Computed values

[DFT-r2SCAN] LiBr (P4₂/mnm, #136), S_Br defect, 1 in every 16 substituted: substitutional energy = 2.84 eV
[DFT-PBEsol] Zr3Ti3Ge2Si (P-62m): cell volume per atom = 17.5 Å³ per atom